Within RPBE against the same mixture, CaAlF5 (Pnma) (compare: mixture) is found to have an energy above the competing-phase mixture (RPBE) of -31 meV atom⁻¹.
Al5CeCu2 (Immm) was studied in r2SCAN (remark: the magnetic order is undecided), where its largest atom-resolved magnetic moment equals 0.93 μB, its saturation magnetisation μ_0M_s equals 0.00 T, its absolute DOS spin polarization at EF equals 0.0 % and its energy advantage of parallel spin alignment over the best alternative arrangement equals -2 meV per magnetic atom.
K2S2O7 (P1) was studied in HSE06, where its calculated energy gap equals 7.28 eV.
AgB4S8Y (C2) was studied in r2SCAN, where its mass density equals 3.41 g cm⁻³, its ΔE vs. competing phases equals 80 meV atom⁻¹ and its E_coh equals 4.66 eV/atom.
Cr3F2O6Ru (P-3m1) was studied in a learned potential, which relaxed it where DFT didn't, where its V (MLIP-relaxed) equals 9.86 A^3/atom, its ML-potential formation energy at its own relaxed geometry equals -1.871 eV/atom and its ML-predicted energy above hull at the ML-relaxed geometry equals 198 meV atom⁻¹.
Within r2SCAN+U, F5K3MoSb (P-1) is found to have a V/N of 21.4 A^3/atom.
Br6Ge3Sr (Cc) was studied in r2SCAN+rVV10, where its formation enthalpy equals -1.01 eV/atom.
Within r2SCAN, β-GeN2Sr2 is found to have a formation enthalpy of -0.81 eV/atom.